First-principles data

At the r2SCAN level, Bi substituting for Te (next to 2 Pb and 4 Sn) in lead tin telluride (PbSnTe$_{2}$) (P4/mmm) (substituted fraction x = 1/16) (remark: doubtful: it includes the strain energy of another functional's geometry) shows a substitution energy of 1.31 eV.
According to r2SCAN, the (010) SnSiO$_{4}$ surface (Cmmm) (film 15.9 angstroms in thickness) has an E$_{surf}$ of 1.46 J/m².
According to PET-OMat-S (machine-learned potential), the (010) Ga$_{3}$Sb$_{2}$P surface (Imm2) (film 12.5 angstroms in thickness) has an E$_{surf}$ of 0.44 J/m².
At the PBE level, a nanosheet of rhombohedral chromic bromide (2 monolayers) shows a VBM depth below vacuum of 6.19 eV.
According to r²SCAN+rVV10, As substituting for Si in hafnium cobalt nickel silicide (HfCoNiSi$_{2}$) (I$\bar{4}$m2) (substituted fraction x = 1/10) (remark: doubtful: it includes the strain energy of another functional's geometry) has a substitution energy of 0.60 eV.
At the MACE-MPA-0+D3(BJ) (machine-learned potential) level, a nanosheet of HfZrS$_{2}$Se$_{2}$ (Cm) (1-layer slab) shows an energy of cleavage of 0.44 J/m².
According to PBEsol, a neutral S antisite on the Se site (S_Se) (site 4 of 4) in Pt3TeSSe4 (Cm) (simulation box of 27 atoms) has a mean radial displacement of the defect's first coordination shell (positive outward) of -0.024 Å and a maximum host-atom displacement of 0.036 Å.
According to HSE06, the (10$\bar{1}$0) face of scandium gallium nitride (Sc$_{2}$GaN$_{3}$) (P$\bar{3}$m1) (film 10.9 angstroms in thickness) has a calculated VBM–CBM gap of 1.96 eV.